DFT results

Calculations on HfAuAl (F-43m) with optB88-vdW (remark: doubtful) yield a hole effective mass (harmonic mean over directions) of 0.262 mₑ.

Calculations on cubic tin nitride (Sn3N4) (#220) with GGA-PBEsol (remark: doubtful) yield a hole effective mass (harmonic mean over directions) of 0.881 mₑ.

Calculations on Rb2PbO3 (Cmcm) with GGA-PBE (remark: doubtful) yield a hole effective mass (harmonic mean over directions) of 2.390 mₑ.

Calculations on orthorhombic rubidium sulfide (Rb2S3) (#36) ((100) biaxial strain, ε_∥ = +1%, ε_⊥ = 0) with GGA-PBE yield a hole effective mass (harmonic mean over directions) of 3.526 mₑ, an E_strained − E_unstrained of 0.519 meV atom⁻¹ and an average in-plane stress (tensile positive) of 0.263 GPa.

Calculations on orthorhombic SnHfSrBaO6 (#47) (+0.8% axial strain in the [010] direction) with GGA-PBEsol (remark: doubtful) yield a hole effective mass (harmonic mean over directions) of 1.140 mₑ.

Calculations on monoclinic GaIn3TeSe3 (#6) (under biaxial strain of -1.5% in the (001) plane) with PBE+D3(BJ) yield a hole effective mass (harmonic mean over directions) of 0.141 mₑ, an E_strained − E_unstrained of 3.252 meV atom⁻¹ and an average in-plane stress (tensile positive) of -1.177 GPa.

With optB88-vdW, we obtain for spinel Sc2ZnO4 a hole effective mass (harmonic mean over directions) of 0.975 mₑ.

With rSCAN, we obtain for TiSnO4 (Pnc2) (remark: doubtful) a hole effective mass (harmonic mean over directions) of 2.266 mₑ.

With rev-vdW-DF2, we obtain for monoclinic Mg3GeO4 (#8) (remark: doubtful) a hole effective mass (harmonic mean over directions) of 2.119 mₑ.

Calculations on tetragonal barium strontium titanium oxide (BaSrTi2O6) (#107) with GGA-PBEsol (remark: doubtful) yield a hole effective mass (harmonic mean over directions) of 1.149 mₑ.

With GGA-PBEsol, we obtain for Ga7AlP3As5 (Cm) a hole effective mass (harmonic mean over directions) of 0.148 mₑ.

Calculations on trigonal In8Se5S3 (#156) with PBEsol+D3 (remark: doubtful: the gap is so narrow that the bands may be inverted) yield a hole effective mass (harmonic mean over directions) of 0.106 mₑ.

Calculations on tetragonal lead hafnium tin oxide (Pb2HfSnO6) (#83) with GGA-PBEsol yield a hole effective mass (harmonic mean over directions) of 0.525 mₑ.

Calculations on rhombohedral lanthanum lutetium scandium oxide (LaLuSc2O6) (#155) with r²SCAN yield a hole effective mass (harmonic mean over directions) of 0.835 mₑ.

With BLYP, we obtain for a two-dimensional structure of BiSnSbTe4 a hole effective mass (harmonic mean over directions) of 0.599 mₑ.

Calculations on Ge3SiO8 (Cmmm) (+1.5% biaxial strain in the (100) plane, other dimensions held) with r²SCAN yield a hole effective mass (harmonic mean over directions) of 1.316 mₑ, an E_strained − E_unstrained of 8.427 meV atom⁻¹ and an average in-plane stress (tensile positive) of 10.41 GPa.

With GGA-PBE, we obtain for Y3Si6N11 (P4bm) (+1% uniaxial strain along [001]) a hole effective mass (harmonic mean over directions) of 1.568 mₑ, an E_strained − E_unstrained of 1.037 meV atom⁻¹ and a σ (uniaxial, tension positive) of 2.878 GPa.

With GGA-PBE, we obtain for rhombohedral NbTaLiNaO6 (#146) ((0001) biaxial strain, ε_∥ = +1.5%, ε_⊥ = 0) (remark: doubtful) a hole effective mass (harmonic mean over directions) of 2.771 mₑ.

Calculations on monoclinic ZrSiO4 (#14) with GGA-PBE (remark: doubtful) yield a hole effective mass (harmonic mean over directions) of 2.359 mₑ.

With r2SCAN+D3(BJ)-ATM, we obtain for trigonal indium aluminum nitride (InAl3N4) (#156) (pressure: 8 GPa) a hole effective mass (harmonic mean over directions) of 0.785 mₑ.

With WC, we obtain for tetragonal yttrium scandium indium nitride (YSc2InN4) (#119) a hole effective mass (harmonic mean over directions) of 0.329 mₑ.

Calculations on beta-Si3N4 (pressure: 6 GPa) with r²SCAN yield a hole effective mass (harmonic mean over directions) of 1.001 mₑ.

With GGA-PBE, we obtain for tetragonal RbBr2F (#123) a hole effective mass (harmonic mean over directions) of 1.905 mₑ.

Calculations on Cs4PtPdC4 (P-3m1) with GGA-PBEsol (remark: doubtful) yield a hole effective mass (harmonic mean over directions) of 0.464 mₑ.